DFT results

PBEsol gives sodium hydrogen selenide (space group No. 9) a mean atomic volume of 24 Å³ per atom.